DFT results

- substrate-free (0001) slab of 6 cation planes cut from hexagonal La2O3 (space group P-3m1), indexed on a 3.9 × 3.9 × 6.1 Å cell, 2×2 cell, bare, doped with 1 Hf for La and 1 N for O per 53 Å² cell, dopants in the second cation layer: r²SCAN+rVV10 (remark: not checked against measurements) shortest distance from Hf to N 2.08 Å, mean change in the bond vectors far from the dopants 0.03 Å